We ran HSE06 on Hf2InN in P63/mmc, #194 (remark: doubtful: it includes the strain energy of another functional's geometry) and found that its formation enthalpy is -1.1 eV atom⁻¹.
When Y2PtPd in Fm-3m, #225 is calculated with optB88-vdW, the DOS within ~0.2 eV of EF is 0.584 states/eV per atom and the ⟨vF⟩ is 6.483 10⁵ m/s.
We ran PET-OMat-S (machine-learned potential) on Cu2ZnGeTe4 in I-4, #82 and found that its cell volume per atom is 28 A^3/atom.
When CaIn2O4 in Fd-3m, #227 is calculated with LDA, the lowest optical-branch frequency at the BZ center (negative for an imaginary mode) is 87.13 1/cm.
When Co7Al2 in P-3m1, #164 is calculated with PBEsol, the elastic-constant Debye temperature TD is 452.1 K.
We ran HSE06 on Fe2Zn2OS3 in C222, #21 and found that its largest on-site spin moment is 3.484 μ_B.
When BaTiP2O8 in P-3m1, #164 is calculated with r²SCAN+D3(BJ) (remark: doubtful), the CBM effective mass is 1.27 m0.
When CuAg in P6/mmm is calculated with PET-OMat-S (machine-learned potential), the arithmetic mean of the Voigt and Reuss shear moduli is 28.15 GPa, the E_Hill is 76.32 GPa, the C11 is 139.9 GPa, the C12 is 80.86 GPa, the C13 is 53.00 GPa and the C33 is 142.0 GPa.